DFT results

1. CH2NH(ads) on Mo5Si3(110) with Si termination: detailed balance with unit sticking on rev-vdW-DF2 (remark: this method missed its lab check on binding energies) log₁₀ of the desorption rate coefficient in s⁻¹ at 200 °C -5.0, log₁₀ of the desorption rate coefficient in s⁻¹ at 300 °C -1.0, log₁₀ of the desorption rate coefficient in s⁻¹ at 400 °C 1.8
2. O vacancy near the interface of monoclinic HfO2(001) on amorphous SiO2, 0.8 Å into the monoclinic HfO2 from interface 2, total charge +1, reaction: H in the O vacancy → the vacancy + H on a nearby anion: r²SCAN (remark: one path at one site in one model; only H's modes are counted; not checked against measurements) zero-point energy correction to the forward activation energy, with hydrogen -0.060 eV, ZPE correction to the forward barrier (D) -0.042 eV, ZPE correction to the reverse activation energy (H) -0.168 eV, zero-point shift of the backward barrier, ²H -0.119 eV, zero-point energy contribution to ΔE of reaction, with hydrogen 0.108 eV, ZPE correction to the reaction energy (D) 0.076 eV
3. 4H-silicon carbide, O–O defect pair (O_i–O_i), 4H polytype, charge -2, Cs symmetry, local vibrational mode: the only one found about its light atoms, an asymmetric C-O-Si stretch: r²SCAN E_kin(atom)/E_kin(mode) for the defect O nearest to C 0.65, squared amplitude of the normalized mass-weighted eigenvector on a C atom 1.44 Å from the defect O 0.24, squared amplitude of the normalized mass-weighted eigenvector on a Si atom 1.63 Å from the defect O 0.06, angle of the vibration direction to the c-axis for the defect's oxygen atom nearest to carbon 74 deg
4. Cl at the Σ11 symmetric tilt grain boundary of bcc Mo with boundary plane (113) and tilt axis [1-10], most favorable segregation site, 1 solute per 0.99 nm²: r²SCAN smallest Cl-Mo spacing around the Cl solute 2.33 Å, atoms-in-molecules (AIM) charge of the Cl solute atom -0.90 e, V_Voronoi of the Cl solute 14.9 Å3
5. HCOO(ads) → CO2(ads) + H(ads) on the Ru(10-15) surface: rev-vdW-DF2 (remark: this method missed its lab check) transition-state energy relative to the adsorbed reactant 1.09 eV
6. α-cristobalite SiO2(101) surface with 4.9 single silanol groups per nm², C atom (in a molecule with no bond to the surface; bonded to 2 H, N and C; one of 4 alike) of intact adsorbed SiH2(NEt2)2, surface coverage 0.61 nm⁻²: r2SCAN+rVV10 C–H bond length 1.09 Å, C–N bond length 1.47 Å, internuclear distance of the carbon-carbon bond 1.52 Å, height above the topmost non-hydrogen atom of the adsorbate-free surface 3.0 Å
7. a-HfO2 with an OH site density of 6.7 sites/nm², reaction C2H5S* → C2H4 + S* + H* at a full inhibitor layer of ethanethiol (bound by EtSH + OH* → C2H5S* + H2O; 3.3 per nm²), cell footprint 1.19 nm²: r2SCAN+rVV10 (remark: one patch of a glass that a learned potential made; the reference surface relaxed to a lower form) dTS(H–O) of the bond formed in the reaction 1.19 Å, dTS(S–C) of the bond cleaved in the reaction 2.46 Å, dTS(C–H) of the bond cleaved in the reaction 1.43 Å, TS imaginary frequency (lower bound) 1111 cm^-1
8. the aqueous reaction HF + [Si(OH)3(OGa(OH)3)]⁻ → Si(OH)4 + [GaF(OH)3]⁻, undissociated molecules at 1 mol/L in pure water, no explicit solvent: PBE0-D3(BJ)/SMD//B3LYP-D4 (remark: checked against only a few measurements; the continuum hydrates HF too weakly; continuum solvation is poor at so high a charge) G(products) − G(reactants) at 25 °C -31.8 kJ mol⁻¹
9. Ir(211) with adsorbed cyclo-CCCCHCHCH: RPBE//rev-vdW-DF2 (remark: the same calculation in rev-vdW-DF2 missed its lab check) formation energy ΔEf with respect to gaseous CH4 and H2 7.87 eV
10. C on Si's site near the interface of nitrided SiO2 on the polar faces of 4H-SiC, 5.8 Å into the 4H-SiC from interface 1, the Si face, (0001), of 4H-SiC against nitrided SiO2, at a site bonded to 4 C: TASK (remark: one site in one model; shallow levels aren't counted) stable charge state q for all Fermi levels in the 4H-SiC gap 0.00 e
11. the gas-phase dissociation AlHMeCl⁻ → AlHCl + CH3⁻: ωB97M-V//ωB97X-D3(BJ) (remark: not checked against measurements) reaction energy for dissociation at 0 K 3.88 eV
12. ordered Hf0.5Zr0.5O2 [Cmmm], Zr-site Ti (Ti_Zr), dopant-favourable growth limit, (Δμ_Ti, Δμ_Zr) = (-7.8, -9.04) eV with respect to the elements: r2SCAN with HSE06 band edges + a polaron self-interaction correction (remark: the host itself is unstable; the chemical potentials are unsure; not checked against measurements) formation energy in the +1 charge state with the Fermi level at the valence band maximum -0.42 eV
13. clean Co(0001) surface, C atom (bonded to O and Mo, and to 2 Co of the surface) of intact adsorbed Mo(CO)6, surface coverage 1.19 nm⁻²: r2SCAN ΔSCF on r2SCAN+rVV10 geometries (remark: its lab check passed, but had no case like this; at best metastable, as a reacted form is lower) C 1s core-electron binding energy (CEBE) from EF on a scale anchored to one measured line 285.64 eV
14. a-InGaZnO (In:Ga:Zn = 3:1:2), Zn atom (neighbours O at 1.89, 2.03 and 2.08 Å; H at 1.63 Å; nearest metal Ga at 2.99 Å; 1.63 Å from the defect) at an O vacancy holding two H (charge 0; as two H on metals; the missing O was bonded to 1 In, 1 Ga and 2 Zn; nearest metals Zn at 1.9 Å, Ga at 1.9 Å, Zn at 2.2 Å, In at 2.8 Å and Ga at 3.4 Å): HSE06 on r2SCAN geometries (remark: such values missed their lab check; a learned potential made the glass) QCC C_Q for Zn-67 26.9 MHz, quadrupolar asymmetry parameter ηQ 0.52
15. gas-phase reaction MoOCl4 + SiH(OSiH3)3 → MoH(O)Cl3 + SiCl(OSiH3)3, second reactant: a molecular model of a hydride; surface modeled: silica: CCSD(T)//ωB97X-D3(BJ) (remark: not checked against measurements) ΔH of reaction at 298 K -55.9 kJ mol⁻¹
16. a-InGaZnO (In:Ga:Zn = 4:2:3), O atom (bonded to 3 In and 1 Zn; 3.01 Å from the defect) at an O vacancy (charge 0; the missing O was bonded to 2 In and 1 Ga; nearest metals Ga at 1.4 Å, In at 1.8 Å, In at 2.3 Å, Zn at 2.7 Å and Zn at 3.4 Å): r²SCAN (remark: such values missed their lab check; a learned potential made the glass) C_Q(¹⁷O) -2.27 MHz, quadrupolar asymmetry parameter ηQ 0.63
17. H-terminated Si(100)-(2×1) (one H per dimer atom), C atom (in C2H6In; bonded to 3 H and In; one of 2 alike) of the adsorbed product of the step Si-H* + InMe3 → Si-InMe2* + CH4, surface coverage 0.85 nm⁻²: r2SCAN+rVV10 (remark: the product may have lower forms) C–H bond length 1.09 Å, C–In bond length 2.16 Å, height above the topmost non-hydrogen atom of the adsorbate-free surface 3.9 Å
18. wurtzite gallium nitride, N-site Si (Si_N), spin state with total moment 1 μB for defect charge 0 and 0 μB for defect charge -1: HISS (remark: such barriers missed their lab check, and real ones can be far lower) electron capture barrier Eb (classical, CCD, initial charge state q = 0) 0.64 eV, Marcus barrier height for electron trapping at the defect with charge 0 0.76 eV, Marcus-theory energy barrier to hole capture, initial charge -1 0.93 eV
19. a-InGaZnO (In:Ga:Zn = 2:1:1), H atom (neighbours Zn at 1.72 Å (which has 3 O), In at 2.14 Å (5 O), In at 2.36 Å (5 O), In at 2.44 Å (5 O); nearest O at 2.62 and 2.69 Å) at an O vacancy holding two H (charge +2; as one H on metal and a hydroxyl; the missing O was bonded to 3 In and 1 Zn; nearest metals Zn at 1.8 Å, In at 2.1 Å, In at 2.4 Å, In at 2.4 Å and Ga at 3.8 Å): r²SCAN (remark: such values missed their lab check, which had only other elements; a learned potential made the glass) C_Q(²H) 0.027 MHz, quadrupolar asymmetry parameter ηQ 0.26
20. Ti5Si3 [P63/mcm], (10-10) surface, outer planes as cut: Si2/Ti2/Ti2/Ti2Si2 at depths of 0.0/0.4/0.9/2.5 Å: rev-vdW-DF2 (remark: not checked against measurements) surface energy γ 2.36 J m-2
21. ferroelectric orthorhombic zirconia, Zr-site Ru (Ru_Zr): r²SCAN (remark: the spin is unsure) no. of unpaired e⁻ (charge -2) 0.0, no. of unpaired e⁻ (charge -4) 0.0, on-site magnetic moment of Ru in the +3 charge state, integrated over the PAW sphere 0.70 μB, on-site magnetic moment of Ru in the +2 charge state, integrated over the PAW sphere 1.33 μB, on-site magnetic moment of Ru in the +1 charge state, integrated over the PAW sphere 2.09 μB, on-site magnetic moment of Ru in the 0 charge state, integrated over the PAW sphere 1.53 μB
22. β-Si3N4 [P63/m], Mg on Si's site next to P on Si's site, charge -1, C1 symmetry, local vibrational mode: the highest of 4 found about its light atoms, mostly of atoms other than the defect's P: RPBE at r2SCAN's lattice (remark: further local modes may be missing) ν_harm 1205 cm^-1
23. gaseous GaCl3(NCMe), NCMe: acetonitrile: PBE0-D3(BJ) central-atom-to-ligand Ga-Cl distance 2.140 Å, central-atom-to-ligand Ga-N distance 2.064 Å, q(Ga) of the central atom, IAO 0.79 e, net Bader charge on the Ga center 1.70 e
24. the reaction CH3CH(CH3)NCHCHNH* → CH3CH(CH3)NCHCHN* + H* on Ni/Si-terminated NiSi(111): harmonic transition-state theory on r2SCAN+rVV10//rev-vdW-DF2 (remark: the same calculation in rev-vdW-DF2 missed its lab check on barriers) log10 of the backward rate constant in site⁻¹ s⁻¹ at 300 °C and unit coverages 2.9, log₁₀ of the surface reaction probability per collision from the gas phase at 300 °C 0.0
25. Si (Fd-3m) with B on 1.56% of the Si sites (7.7×10²⁰ cm⁻³), periodic array of neutral dopants, at the undoped r2SCAN lattice, no spin-orbit coupling: TASK on r2SCAN geometries (remark: not checked against measurements) EV(doped) − EV(undoped) with the host cores aligned 0.093 eV, spectral weight PKm(k) of the valence band edge state 99 %, percentage contribution of boron to the valence band maximum (VBM) 2.3 %, energy shift of the bottom of the conduction band on doping, with the cores of the host atoms lined up 0.076 eV, spectral weight retained by the conduction band edge 100 %, B contribution to the conduction band minimum 0.6 %
26. LuTl3 [Pm-3m]: r2SCAN + Boltzmann transport with electron-phonon scattering (remark: this method missed its lab check on Hall coefficients for a constant mean free path) initial slope dρ_H/dB of the ordinary Hall resistivity at 295 K (negative if electron-like) -2.31 ×10⁻¹⁰ m³/C, Hall mobility limited by electron-phonon scattering at T = 295 K 13 cm2/V·s
27. gas-phase reaction MoEt6 + H2O → MoEt5(OH) + C2H6: transition-state theory on ωB97M(2)//PBE0-D3(BJ) (remark: not checked against measurements; the barrier from the reactants' complex may be much higher) log10 of the rate per molecule in s⁻¹ at a co-reactant partial pressure of 100 Pa and 200 °C -5.7, log10 of the rate per molecule in s⁻¹ at a co-reactant partial pressure of 100 Pa and 300 °C -4.3, log10 of the rate per molecule in s⁻¹ at a co-reactant partial pressure of 100 Pa and 400 °C -3.3
28. the reaction SiH2I* → SiH2* + I* on Cu(111): optB88-vdW//rev-vdW-DF2 (remark: not checked against measurements) reaction energy relative to isolated adsorbed species, without coadsorbate interactions -0.14 eV
29. WOBr2⁻ formation by electron attachment to gas-phase WO2Br2 with loss of a neutral oxygen atom: ωB97M-V//ωB97X-D3(BJ) (remark: not checked against measurements) thermochemical reaction threshold ΔE(0 K) 4.74 eV
30. interstitial H in amorphous InGaZnO4 (cooled at 270 K/ps), 32 sampled sites that can trap electrons, Fermi level at the conduction band minimum: DD-PBE0 (remark: a learned potential made the glass) percentage of sites whose stable charge state is +1 75 %, percentage of sites whose stable charge state is -1 25 %
31. polar orthorhombic (Pca21) HfO2 with Ba on 3.12% of the cation sites and compensating vacancies on 1.56% of the O sites, (111) film at -1% biaxial strain, one quasi-random Hf31BaO63 cell, single domain, axis 1 the long one and 3 along the polarization as counted from fluorite: r2SCAN+rVV10 clamped-ion piezoelectric constant e33 0.58 C/m², internal-strain part of the piezoelectric stress constant e33 -2.21 C/m², frozen-ion elastic constant C33 449 GPa
32. dititanium nitride (Ti2N) [P42/mnm], Sn diffusion via vacancies, occupying the Ti lattice site, associated with a missing Ti atom: r²SCAN (remark: this method missed its lab check) activation energy for diffusion with a frozen-in vacancy concentration 0.95 eV